DFT results

[PBEsol at r²SCAN's lattice] HfO2 (space group Pca21), C on O's site next to Mg on Hf's site, charge -1, at a 3-fold site of O, C1 symmetry, local vibrational mode: the only one, mainly a stretch of O-C (remark: its lab check passed, but had no case like this): harmonic wavenumber = 1001 cm-1